DFT results

r2SCAN+rVV10 run on Al2O3(0001) (α phase, clean surface), surface Al atom (bonded to 5 O; 1.5 Å below the adsorbate-free surface's top heavy atom) beside reacted SiMe3(OH) (split into C2H7OSi (on Al and O) and CH3 (on Al)), adsorption density 0.73 nm⁻² (remark: other products may be lower) finished: shortest Al-O bond distance = 1.81 Å, longest Al-O bond distance = 1.88 Å